r2SCAN with spin–orbit coupling run on calcium ruthenium hydride (Ca₂RuH₆) (Fm3̄m, #225), conduction electrons finished: Seebeck coefficient at 300 K and a carrier concentration of 1e+18 cm⁻³ = -542 μV/K, Seebeck coefficient at 300 K and a carrier concentration of 1e+19 cm⁻³ = -345 μV/K, Seebeck coefficient at 300 K and a carrier concentration of 1e+20 cm⁻³ = -162 μV/K, Seebeck coefficient at 300 K and a carrier concentration of 1e+21 cm⁻³ = -46 μV/K
HSE06 with spin–orbit coupling run on Ga₂AlAsTe₃ (Cm, #8), conduction electrons finished: Seebeck coefficient at 300 K and a carrier concentration of 1e+18 cm⁻³ = -405 μV/K, Seebeck coefficient at 300 K and a carrier concentration of 1e+19 cm⁻³ = -229 μV/K, Seebeck coefficient at 300 K and a carrier concentration of 1e+20 cm⁻³ = -99 μV/K, Seebeck coefficient at 300 K and a carrier concentration of 1e+21 cm⁻³ = -31 μV/K
r2SCAN with spin–orbit coupling run on SrSeO3 (Pnma), electrons finished: Seebeck coefficient at 300 K and a carrier concentration of 1e+18 cm⁻³ = -718 μV/K, Seebeck coefficient at 300 K and a carrier concentration of 1e+19 cm⁻³ = -520 μV/K, Seebeck coefficient at 300 K and a carrier concentration of 1e+20 cm⁻³ = -321 μV/K, Seebeck coefficient at 300 K and a carrier concentration of 1e+21 cm⁻³ = -123 μV/K
HSE06 with spin–orbit coupling run on bismuth phosphide (BiP₅) (P2₁/m, #11), hole carriers finished: Seebeck coefficient at 300 K and a carrier concentration of 1e+18 cm⁻³ = -20 μV/K, Seebeck coefficient at 300 K and a carrier concentration of 1e+19 cm⁻³ = -12 μV/K, Seebeck coefficient at 300 K and a carrier concentration of 1e+20 cm⁻³ = 52 μV/K, Seebeck coefficient at 300 K and a carrier concentration of 1e+21 cm⁻³ = 16 μV/K
r2SCAN with spin–orbit coupling run on ilmenite NaBiO₃, conduction electrons finished: Seebeck coefficient at 300 K and a carrier concentration of 1e+18 cm⁻³ = -376 μV/K, Seebeck coefficient at 300 K and a carrier concentration of 1e+19 cm⁻³ = -188 μV/K, Seebeck coefficient at 300 K and a carrier concentration of 1e+20 cm⁻³ = -58 μV/K
r2SCAN with spin–orbit coupling run on TlBS₂ (R3̄m, #166), hole carriers finished: Seebeck coefficient at 300 K and a carrier concentration of 1e+18 cm⁻³ = 713 μV/K, Seebeck coefficient at 300 K and a carrier concentration of 1e+19 cm⁻³ = 514 μV/K, Seebeck coefficient at 300 K and a carrier concentration of 1e+20 cm⁻³ = 317 μV/K, Seebeck coefficient at 300 K and a carrier concentration of 1e+21 cm⁻³ = 124 μV/K
r2SCAN with spin–orbit coupling run on PtSiS (Pca21), electrons finished: Seebeck coefficient at 300 K and a carrier concentration of 1e+18 cm⁻³ = -418 μV/K, Seebeck coefficient at 300 K and a carrier concentration of 1e+19 cm⁻³ = -234 μV/K, Seebeck coefficient at 300 K and a carrier concentration of 1e+20 cm⁻³ = -100 μV/K, Seebeck coefficient at 300 K and a carrier concentration of 1e+21 cm⁻³ = -37 μV/K
r2SCAN with spin–orbit coupling run on ordered Hg₀.₂₅Cd₀.₇₅Te (P4̄3m, #215), hole carriers (remark: The undoped crystal's own electrons and holes change the coefficient by 10 μV/K or more up to 10¹⁸ per cm³ at 600 K and up to 10¹⁹ at 900 K, and the second set's often at heavier doping and lower temperature too. Those values, of which some even have their sign reversed, hang on the gap, and on giving electrons and holes the same relaxation time. r2SCAN usually makes a gap too narrow. HSE06 gives these bands a gap of 0.82 eV) finished: Seebeck coefficient at 300 K and a carrier concentration of 1e+18 cm⁻³ = 458 μV/K, Seebeck coefficient at 300 K and a carrier concentration of 1e+19 cm⁻³ = 264 μV/K, Seebeck coefficient at 300 K and a carrier concentration of 1e+20 cm⁻³ = 101 μV/K, Seebeck coefficient at 300 K and a carrier concentration of 1e+21 cm⁻³ = 30 μV/K
HSE06 with spin–orbit coupling run on Cu2InAlTe4 (I-4), electrons finished: Seebeck coefficient at 300 K and a carrier concentration of 1e+18 cm⁻³ = -359 μV/K, Seebeck coefficient at 300 K and a carrier concentration of 1e+19 cm⁻³ = -197 μV/K, Seebeck coefficient at 300 K and a carrier concentration of 1e+20 cm⁻³ = -86 μV/K, Seebeck coefficient at 300 K and a carrier concentration of 1e+21 cm⁻³ = -31 μV/K
r2SCAN with spin–orbit coupling run on gold indium selenide (AuInSe₂) (I4̄2m, #121), hole carriers finished: Seebeck coefficient at 300 K and a carrier concentration of 1e+18 cm⁻³ = 600 μV/K, Seebeck coefficient at 300 K and a carrier concentration of 1e+19 cm⁻³ = 402 μV/K, Seebeck coefficient at 300 K and a carrier concentration of 1e+20 cm⁻³ = 210 μV/K, Seebeck coefficient at 300 K and a carrier concentration of 1e+21 cm⁻³ = 68 μV/K
HSE06 with spin–orbit coupling run on elpasolite Cs₂AgInCl₆, hole carriers finished: Seebeck coefficient at 300 K and a carrier concentration of 1e+18 cm⁻³ = 650 μV/K, Seebeck coefficient at 300 K and a carrier concentration of 1e+19 cm⁻³ = 451 μV/K, Seebeck coefficient at 300 K and a carrier concentration of 1e+20 cm⁻³ = 253 μV/K, Seebeck coefficient at 300 K and a carrier concentration of 1e+21 cm⁻³ = 67 μV/K
r2SCAN with spin–orbit coupling run on magnesium mercury telluride (Mg₂HgTe₃) (Cc, #9), hole carriers finished: Seebeck coefficient at 300 K and a carrier concentration of 1e+18 cm⁻³ = 514 μV/K, Seebeck coefficient at 300 K and a carrier concentration of 1e+19 cm⁻³ = 319 μV/K, Seebeck coefficient at 300 K and a carrier concentration of 1e+20 cm⁻³ = 143 μV/K, Seebeck coefficient at 300 K and a carrier concentration of 1e+21 cm⁻³ = 42 μV/K
r2SCAN with spin–orbit coupling run on β-AuSe, conduction electrons (remark: The undoped crystal's own electrons and holes change the coefficient by 10 μV/K or more up to 10²⁰ per cm³ at 300 K, up to 10²⁰ at 600 K and up to 10²⁰ at 900 K, and the second set's often at heavier doping and lower temperature too. Those values hang on the overlap, and on giving electrons and holes the same relaxation time. r2SCAN can close a real gap. HSE06 gives these bands a gap of 0.15 eV) finished: Seebeck coefficient at 300 K and a carrier concentration of 1e+18 cm⁻³ = -26 μV/K, Seebeck coefficient at 300 K and a carrier concentration of 1e+19 cm⁻³ = -35 μV/K, Seebeck coefficient at 300 K and a carrier concentration of 1e+20 cm⁻³ = -67 μV/K, Seebeck coefficient at 300 K and a carrier concentration of 1e+21 cm⁻³ = -19 μV/K
r2SCAN with spin–orbit coupling run on mercury cadmium telluride (HgCd₂Te₃) (Cmc2₁, #36), conduction electrons (remark: The undoped crystal's own electrons and holes change the coefficient by 10 μV/K or more up to 10¹⁸ per cm³ at 900 K, and the second set's often at heavier doping and lower temperature too. Those values hang on the gap, and on giving electrons and holes the same relaxation time. r2SCAN usually makes a gap too narrow. HSE06 gives these bands a gap of 0.76 eV) finished: Seebeck coefficient at 300 K and a carrier concentration of 1e+18 cm⁻³ = -142 μV/K, Seebeck coefficient at 300 K and a carrier concentration of 1e+19 cm⁻³ = -46 μV/K
HSE06 with spin–orbit coupling run on Cd₂ZnSe₂S (Cmc2₁, #36), hole carriers finished: Seebeck coefficient at 300 K and a carrier concentration of 1e+18 cm⁻³ = 465 μV/K, Seebeck coefficient at 300 K and a carrier concentration of 1e+19 cm⁻³ = 277 μV/K, Seebeck coefficient at 300 K and a carrier concentration of 1e+20 cm⁻³ = 136 μV/K, Seebeck coefficient at 300 K and a carrier concentration of 1e+21 cm⁻³ = 44 μV/K
r2SCAN with spin–orbit coupling run on LiSi₂N₃ (Cmc2₁, #36), conduction electrons finished: Seebeck coefficient at 300 K and a carrier concentration of 1e+18 cm⁻³ = -512 μV/K, Seebeck coefficient at 300 K and a carrier concentration of 1e+19 cm⁻³ = -319 μV/K, Seebeck coefficient at 300 K and a carrier concentration of 1e+20 cm⁻³ = -171 μV/K, Seebeck coefficient at 300 K and a carrier concentration of 1e+21 cm⁻³ = -103 μV/K
HSE06 with spin–orbit coupling run on Mg3TiO2(BO3)2 (Pmc21), electrons finished: Seebeck coefficient at 300 K and a carrier concentration of 1e+18 cm⁻³ = -697 μV/K, Seebeck coefficient at 300 K and a carrier concentration of 1e+19 cm⁻³ = -499 μV/K, Seebeck coefficient at 300 K and a carrier concentration of 1e+20 cm⁻³ = -301 μV/K, Seebeck coefficient at 300 K and a carrier concentration of 1e+21 cm⁻³ = -105 μV/K
r2SCAN with spin–orbit coupling run on SrZnSbF (P4/nmm, #129), conduction electrons (remark: The undoped crystal's own electrons and holes change the coefficient by 10 μV/K or more up to 10¹⁹ per cm³ at 300 K, up to 10¹⁹ at 600 K and up to 10²⁰ at 900 K, and the second set's often at heavier doping and lower temperature too. Those values hang on the gap, and on giving electrons and holes the same relaxation time. r2SCAN usually makes a gap too narrow. HSE06 gives these bands a gap of 0.35 eV) finished: Seebeck coefficient at 300 K and a carrier concentration of 1e+18 cm⁻³ = -49 μV/K, Seebeck coefficient at 300 K and a carrier concentration of 1e+19 cm⁻³ = -79 μV/K, Seebeck coefficient at 300 K and a carrier concentration of 1e+20 cm⁻³ = -39 μV/K
r2SCAN with spin–orbit coupling run on CdIn2GeAs4 (I-42m), electrons (remark: The undoped crystal's own electrons and holes change the coefficient by 10 μV/K or more up to 10¹⁸ per cm³ at 600 K and up to 10¹⁸ at 900 K, and the second set's often at heavier doping and lower temperature too. Those values hang on the gap, and on giving electrons and holes the same relaxation time. r2SCAN usually makes a gap too narrow. HSE06 gives these bands a gap of 0.44 eV) finished: Seebeck coefficient at 300 K and a carrier concentration of 1e+18 cm⁻³ = -73 μV/K, Seebeck coefficient at 300 K and a carrier concentration of 1e+19 cm⁻³ = -32 μV/K
r2SCAN with spin–orbit coupling run on barium copper oxide (BaCu₂O₂) (I4₁/amd, #141), hole carriers finished: Seebeck coefficient at 300 K and a carrier concentration of 1e+18 cm⁻³ = 561 μV/K, Seebeck coefficient at 300 K and a carrier concentration of 1e+19 cm⁻³ = 364 μV/K, Seebeck coefficient at 300 K and a carrier concentration of 1e+20 cm⁻³ = 183 μV/K, Seebeck coefficient at 300 K and a carrier concentration of 1e+21 cm⁻³ = 67 μV/K
r2SCAN with spin–orbit coupling run on MoSeS (P6̄m2, #187), hole carriers (remark: The undoped crystal's own electrons and holes change the coefficient by 10 μV/K or more up to 10¹⁸ per cm³ at 600 K and up to 10¹⁹ at 900 K, and the second set's often at heavier doping and lower temperature too. Those values hang on the gap, and on giving electrons and holes the same relaxation time. r2SCAN usually makes a gap too narrow. HSE06 gives these bands a gap of 0.97 eV) finished: Seebeck coefficient at 300 K and a carrier concentration of 1e+18 cm⁻³ = 481 μV/K, Seebeck coefficient at 300 K and a carrier concentration of 1e+19 cm⁻³ = 288 μV/K, Seebeck coefficient at 300 K and a carrier concentration of 1e+20 cm⁻³ = 137 μV/K, Seebeck coefficient at 300 K and a carrier concentration of 1e+21 cm⁻³ = 41 μV/K
HSE06 with spin–orbit coupling run on ordered Mg₀.₅Cd₀.₅Te (P3m1, #156), hole carriers finished: Seebeck coefficient at 300 K and a carrier concentration of 1e+18 cm⁻³ = 554 μV/K, Seebeck coefficient at 300 K and a carrier concentration of 1e+19 cm⁻³ = 356 μV/K, Seebeck coefficient at 300 K and a carrier concentration of 1e+20 cm⁻³ = 165 μV/K, Seebeck coefficient at 300 K and a carrier concentration of 1e+21 cm⁻³ = 39 μV/K
HSE06 with spin–orbit coupling run on zinc gold oxide (ZnAu₂O₄) (I4₁/a, #88), conduction electrons finished: Seebeck coefficient at 300 K and a carrier concentration of 1e+18 cm⁻³ = -723 μV/K, Seebeck coefficient at 300 K and a carrier concentration of 1e+19 cm⁻³ = -524 μV/K, Seebeck coefficient at 300 K and a carrier concentration of 1e+20 cm⁻³ = -329 μV/K, Seebeck coefficient at 300 K and a carrier concentration of 1e+21 cm⁻³ = -151 μV/K
HSE06 with spin–orbit coupling run on thallium tantalum sulfide (Tl₃TaS₄) (I4̄3m, #217), conduction electrons finished: Seebeck coefficient at 300 K and a carrier concentration of 1e+18 cm⁻³ = -494 μV/K, Seebeck coefficient at 300 K and a carrier concentration of 1e+19 cm⁻³ = -299 μV/K, Seebeck coefficient at 300 K and a carrier concentration of 1e+20 cm⁻³ = -126 μV/K, Seebeck coefficient at 300 K and a carrier concentration of 1e+21 cm⁻³ = -48 μV/K